compound & case & method & remark & thermochemical threshold at 0 K [eV] \\
\hline
the gas-phase dissociative ionization e⁻ + Zn(SH)2 → Zn(SH)⁺ + SH + 2 e⁻ & - & PBE0-D3(BJ)//ωB97X-D3(BJ) & not checked against measurements & 11.71 \\
appearance of Cl⁺ from gaseous CuCl2 under electron impact (co-products: CuCl + 2 e⁻) & - & PBE0-D3(BJ)//ωB97X-D3(BJ) & not checked against measurements; the double hybrid and the other functionals disagree & 15.73 \\
gas-phase dissociative electron attachment e⁻ + BMeEt → BEt + CH3⁻ & - & r2SCAN-D4//ωB97X-D3(BJ) & not checked against measurements & 3.61 \\
gas-phase dissociative ionization e⁻ + RhH(chd) → Rh(chd) + H⁺ + 2 e⁻ & chd: 1,3-cyclohexadiene & PBE0-D3(BJ)//ωB97X-D3(BJ) & not checked against measurements & 16.55 \\
dissociative attachment process e + HCOF → O⁻ + CHF in the gas phase & - & PBE0-D3(BJ)//ωB97X-D3(BJ) & not checked against measurements & 6.74 \\
appearance of I⁺ from gaseous BI2 under electron impact (co-products: BI + 2 e⁻) & - & PBE0-D3(BJ)//ωB97X-D3(BJ) & not checked against measurements & 12.83 \\
the gas-phase dissociative ionization e⁻ + SnCl3(OH) → SnCl2(OH) + Cl⁺ + 2 e⁻ & - & CCSD(T)//ωB97X-D3(BJ) & not checked against measurements & 16.55 \\
gas-phase dissociative electron attachment e⁻ + Hhfac → CF3C(OH)CC(O)CF3⁻ + H & parent molecule: hexafluoroacetylacetone (enol) & ωB97M-V//ωB97X-D3(BJ) & not checked against measurements & 1.75 \\
dissociative electron attachment to gas-phase NbO(OH)2 yielding Nb(OH)2⁻ + O & - & B2GP-PLYP-D3(BJ)//ωB97X-D3(BJ) & not checked against measurements; spin-contaminated & 7.07 \\
dissociative attachment process e + ZrO(OH)2 → O⁻ + Zr(OH)2 in the gas phase & - & r2SCAN-D4//ωB97X-D3(BJ) & not checked against measurements; a ground state's spin is unsure & 6.01 \\
gas-phase dissociative ionization e⁻ + AlCl2(OiPr) → AlCl2⁺ + OiPr + 2 e⁻ & - & B2GP-PLYP-D3(BJ)//ωB97X-D3(BJ) & not checked against measurements & 12.75 \\
gas-phase ion-pair formation e⁻ + AlCl2(OPh) → AlCl2⁺ + OPh⁻ + e⁻ & - & r2SCAN-D4//ωB97X-D3(BJ) & not checked against measurements & 9.64 \\
dissociative attachment process e + TiCl3I → I⁻ + TiCl3 in the gas phase & - & CCSD(T)//ωB97X-D3(BJ) & not checked against measurements; some of this molecule's thresholds have a large triples correction & -0.45 \\
gas-phase DEA process e⁻ + Te(OH) → Te + OH⁻ & - & CCSD(T)//ωB97X-D3(BJ) & not checked against measurements & 0.82 \\
the gas-phase dissociative ionization e⁻ + RuCp(allyl) → Ru(allyl)⁺ + Cp + 2 e⁻ & - & ωB97M-V//ωB97X-D3(BJ) & not checked against measurements & 10.83 \\
gas-phase dissociative ionization e⁻ + As(OEt)2 → As(OEt) + OEt⁺ (rearranged) + 2 e⁻ & - & r2SCAN-D4//ωB97X-D3(BJ) & not checked against measurements & 9.28 \\
Cu⁻ production from gas-phase CuS by electron attachment with S atom loss & - & CCSD(T)//ωB97X-D3(BJ) & not checked against measurements & 1.64 \\
dissociative electron attachment to gas-phase ZrOI yielding ZrO⁻ + I & - & ωB97M-V//ωB97X-D3(BJ) & not checked against measurements & 2.18 \\
gas-phase dissociative electron attachment e⁻ + HMe-amd → CH3NC(CH3)NH + CH3⁻ & parent molecule: N,N'-dimethylacetamidine & PBE0-D3(BJ)//ωB97X-D3(BJ) & not checked against measurements & 3.35 \\
gas-phase dissociative electron attachment e⁻ + SiCl2(NHMe2) → SiCl(NHMe2) + Cl⁻ & - & PBE0-D3(BJ)//ωB97X-D3(BJ) & not checked against measurements & 0.87 \\
dissociative attachment process e + CH3CCl3 → H⁻ + CCl3CH2 in the gas phase & parent molecule: 1,1,1-trichloroethane & ωB97M-V//ωB97X-D3(BJ) & not checked against measurements & 3.62 \\
gas-phase DI channel e⁻ + CoHF → 2e⁻ + CoF⁺ + H & - & ωB97M-V//ωB97X-D3(BJ) & not checked against measurements & 11.59 \\
gas-phase dissociative electron attachment e⁻ + InH2(SMe) → InH(SMe)⁻ + H & - & r2SCAN-D4//ωB97X-D3(BJ) & not checked against measurements & 1.02 \\
dissociative electron attachment to gas-phase TaHCl yielding TaH⁻ + Cl & - & PBE0-D3(BJ)//ωB97X-D3(BJ) & not checked against measurements; a ground state's spin is unsure & 4.14 \\